| Formula | Symmetry | Case | Functional | Result |
|---|---|---|---|---|
| CoRuP | P4/nmm | - | DFT-r2SCAN | formation energy -0.5 eV per atom |
| HgBO2 | C2/c | - | DFT-r2SCAN | calculated least direct gap 2.97 eV |
| Tl4Cr8O25 | Cm | - | r2SCAN+U | net magnetic moment 0.0 μB per atom |
| AlSbBr6 | C2/m | - | r2SCAN+D4 | net magnetic moment 0.0 μB per atom |
| AgFeO3 | R-3c | - | DFT-r2SCAN | net magnetic moment 0.9 μB per atom |
| rutile-type vanadium(II) fluoride | - | - | DFT-r2SCAN | calculated least direct gap 2.12 eV |
| Pb2PtTeO6 | R3 | - | r2SCAN+rVV10 | density 10.02 g/cm³; energy above competing phases 201 meV/atom; cohesive energy 4.15 eV/atom |
| Cs2GaMoF6 | Fm-3m | - | r2SCAN+U | formation energy -2.7 eV per atom |
| K2LiFe3Se4 | P2 | - | DFT-r2SCAN | volume 22 Å³ per atom |
| Ca2Bi | I4/mmm | element: F | DFT-r2SCAN | mean binding energy of F in the voids 6.21 eV per atom; swelling on filling with F 6.1 %; energy above rivals once filled with F -12 meV per atom; mean binding energy of the F that fills it 6.21 eV; size of the change of volume for each F atom added 6.1 Å³ |
| V3CrSi8 | C222 | no spin | DFT-r2SCAN | density 4.84 g/cm³; cohesive energy 4.94 eV/atom; states at Fermi level 0.47 per eV per atom |
| Tl3FeF6 | P21/c | - | r2SCAN+rVV10 | density 7.31 g/cm³; energy above competing phases -11 meV/atom; cohesive energy 3.97 eV/atom |